We ran TPSS on CrGaNbVO8 in Cm and found that its largest spin moment on one atom is 2.747 μB.
We ran vdW-DF-cx on Cs2AgIrCl6 in Fm-3m and found that its energy of formation is -1.52 eV per atom.
We ran DFT-HSE06 on Cs3F2Cl in P-3m1 and found that its calculated band gap is 6.28 eV.
We ran HSEsol+SOC on Ta3In in Pm-3n (6 GPa) (remark: without LO-TO splitting) and found that its top optical phonon is 227 cm⁻¹.
We ran SevenNet-0 (machine-learned potential) on Ta2SbAsO10 in P-4 and found that its bulk modulus is 62 GPa.
We ran DFT-r2SCAN on BaCu2Si in P63/mmc and found that its density is 5.720 g/cm³, its mean distance to the nearest neighbour is 2.605 Å, its lattice constant a is 4.169 Å, its lattice constant c is 11.28 Å and its mean distance from the Ba site to its 14 nearest neighbours is 3.526 Å.
We ran mBJ on CdI2-type SiS2 in P-3m1 and found that its calculated smallest direct gap is 2.839 eV.
We ran DFT-PBEsol on LiMn2GaO4 in I-42m (remark: not the ground state) and found that its bulk modulus is 103 GPa.
When Rb2AgRhH6 in P-3m1 is calculated with HISS, the calculated band gap is 3.77 eV.
We ran DFT-r2SCAN on TiNbCo2NiAl in C2/m and found that its energy of formation is -0.27 eV per atom.
When RbKCaPbO4 in P2/m is calculated with DFT-r2SCAN, the volume is 16.4 Å³ per atom.
We ran DFT-r2SCAN on Hg4SiGe3Te4 in P3m1 (-0.75% biaxial strain in the (0001) plane) and found that its density of states within about 0.4 eV of the Fermi level is 0.177 states/eV per atom, its energy relative to the unstrained cell is 0.531 meV/atom and its mean in-plane stress, positive in tension is -0.259 GPa.
When PbHg3Te4 in P-43m is calculated with WC, the energy of formation is -0.07 eV per atom.
When Pb2Zn3CdO6 in C2 is calculated with DFT-r2SCAN, the mean electron mass is 0.87 electron masses.
When Sn5Se6 in C2/m is calculated with DFT-HSE06, the volume is 27.6 Å³ per atom.
When ordered Mg0.25Cd0.75S in P-43m is calculated with r²SCAN+D3(BJ)-ATM, the energy of formation is -1.06 eV per atom.